Simulation summary

## C-type yttria, Si_Y–N_O complex, charge -1, spin 1/2, on the Y site with 6 O at a mean 2.28 Å, about C1 symmetry, nucleus: Y with 6 O at 2.22 to 2.78 Å, 3.89 Å from the atom with the most spin
DD-PBE0 on HSE06 geometries results
remark: hardly checked against measurements for such a metal; this charge is never the stable one; the orbital term is left out, and may be large; the isotropic part lacks core polarization
isotropic hyperfine constant a of yttrium-89: -68.0 MHz
axial component b of the ⁸⁹Y hyperfine tensor (where A∥ = a + 2b): -5.33 MHz